Computed values

Task: estimate the GGA-PBEsol result for ZnN₂H₄Se [P2₁].
Answer: harmonic average of the effective mass of holes over crystal directions 0.538 m0, G_VRH 13.59 GPa, VRH Young's modulus 34.16 GPa, Poisson's ratio (Hill) 0.257 and longitudinal sound velocity vl (polycrystalline) 3.528 km/s

Task: estimate the mBJ result for Ge2N2O [Cmc21].
Answer: harmonic average of the effective mass of holes over crystal directions 1.737 m0

Q: What does GGA-PBE give for Mg₃Ga₂N₄ [C2/c]?
A: The harmonic average of the effective mass of holes over crystal directions is 0.374 m0.

Q: What does r²SCAN give for Sn2HfTiO6 [Fm-3m] (on the lattice of Pb2HfTiO6)?
A: The harmonic average of the effective mass of holes over crystal directions is 0.398 m0.